With r2SCAN ΔSCF on r2SCAN+rVV10 geometries, we obtain for an O atom (in Cl2H2MoNO; bonded to Mo) of the adsorbed product of the step O-MoOCl3* + NH3 → O-MoOCl2(NH2)* + HCl (earlier: MoOCl4 binds at O-H and loses Cl as HCl) on silanol-terminated SiO2 (α-cristobalite, (101) face) with 4.9 single ≡Si–OH sites per nm² (areal coverage of 0.61 per square nanometer) (remark: its lab check passed, but had no case like this; the product may have lower forms) a core-level O 1s binding energy (from the vacuum level of the adsorbate-free surface, calibrated to one measured line) of 538.06 eV, a core-level O 1s binding-energy shift (relative to the substrate's own line) of 0.09 eV, an initial-state part of the O 1s shift (relative to the substrate's own line) of 1.66 eV and a final-state (screening) part of the O 1s shift (relative to the substrate's own line) of -1.57 eV.